Task: estimate the HSE06 result for CdZn2STe2 in I-4m2.
Answer: ΔHf -0.65 eV per atom

Task: estimate the r2SCAN+D3(BJ)-ATM result for Sr₂ZnNBi in #11.
Answer: ΔHf -0.86 eV per atom

Task: estimate the PBEsol result for ordered Hf₀.₅Ti₁.₅CAs in #156.
Answer: ΔHf -0.98 eV per atom

Task: estimate the PBEsol result for ordered BeMg₀.₅Zn₀.₅Ge₂N₄ in #6 (remark: doubtful: two programs disagree under PBEsol).
Answer: ΔHf -0.54 eV per atom

Q: What does OFR2 give for alpha-quartz germanium dioxide?
A: The ΔHf is -1.63 eV per atom.
Measurements on GeO2 (P3121) find a formation enthalpy of -555 kJ/mol (β, trigonal).

Q: What does PBEsol give for Rb₂CaZn₂S₄ in #12?
A: The ΔHf is -1.28 eV per atom.

Task: estimate the r2SCAN result for Mg₆Si₂N in #225.
Answer: ΔHf -0.28 eV per atom

Q: What does HSE06 give for Ag₂HgSnS₃Te in #8?
A: The ΔHf is -0.29 eV per atom.

Task: estimate the r2SCAN result for Be₈SeO₇ in #156.
Answer: ΔHf -2.49 eV per atom

Task: estimate the PBEsol result for Cu₂CdGeS₄ (copper cadmium germanium sulfide) in #121.
Answer: ΔHf -0.45 eV per atom

Q: What does HSE06 give for Pd₂Au₂Al in #139 (remark: doubtful: it includes the strain energy of another functional's geometry)?
A: The ΔHf is -0.60 eV per atom.

Task: estimate the r2SCAN+D3(BJ)+SOC result for Sc3Ir2Cu in P4/mmm (remark: doubtful: it includes the strain energy of another functional's geometry).
Answer: ΔHf -0.86 eV per atom

Task: estimate the PBEsol result for MnAuCuAl in #216.
Answer: ΔHf -0.17 eV per atom

Task: estimate the BEEF-vdW result for GdSeO3Cl in Pnma (remark: doubtful: it includes the strain energy of another functional's geometry).
Answer: ΔHf -2.07 eV per atom

Task: estimate the HSE06 result for CuInO₃ in #160 (remark: doubtful: it includes the strain energy of another functional's geometry).
Answer: ΔHf -0.85 eV per atom

Task: estimate the SevenNet-0 (machine-learned potential) result for ZrWCoSi₂ in #119.
Answer: ΔHf -0.56 eV per atom

Task: estimate the PBEsol result for ordered Mg₀.₈Hg₀.₂Se₀.₂Te₀.₈ in #82.
Answer: ΔHf -0.75 eV per atom

Task: estimate the optPBE-vdW result for Zr₆MnZn₅ in #71 (remark: doubtful: it includes the strain energy of another functional's geometry).
Answer: ΔHf -0.26 eV per atom

Task: estimate the HSE06 result for MgCdCu2O4 in Cmmm (remark: doubtful: it includes the strain energy of another functional's geometry).
Answer: ΔHf -0.99 eV per atom

Q: What does PBEsol give for GdY₂Zn₆Al₆ in #69?
A: The ΔHf is -0.43 eV per atom.

Q: What does PBEsol give for YSc₂Hf₃Ir₆ in #71?
A: The ΔHf is -0.88 eV per atom.

Q: What does HSE06 give for Y₂IrNi in #38 (remark: doubtful: it includes the strain energy of another functional's geometry)?
A: The ΔHf is -0.68 eV per atom.

Task: estimate the r2SCAN+rVV10 result for Co₂Sn₃ in #194.
Answer: ΔHf 0.08 eV per atom

Task: estimate the PBEsol result for YScCu₂ in #123.
Answer: ΔHf -0.24 eV per atom